Calculated properties

Compound  Space group  Case  Method  Remark  Formation energy from the elements [eV atom⁻¹]
CoAg  P-6m2  -  PET-OMat-S (machine-learned potential)  -  0.44
BN (boron nitride)  P-6m2  2D form, layer number N = 1  vdW-DF-cx  -  -1.28
SnGeSb4Te8  Cm  2D form, layer number N = 1  PBE+D3  doubtful: it includes the strain energy of another functional's geometry  -0.09
SnPtS4  C2/m  2D form, layer number N = 1  PBE+D3(BJ)  -  -0.42
Cu2Au7Zn3  P-62m  -  PBEsol  doubtful: it includes the strain energy of another functional's geometry  -0.05
Mg4PdZn  C2/m  -  PBEsol  doubtful: it includes the strain energy of another functional's geometry  -0.26
Sc4AlCu3  Im-3m  -  MACE-MPA-0 (machine-learned potential)  -  -0.31
Na4Sb4Se7S  R3m  -  PBEsol  -  -0.64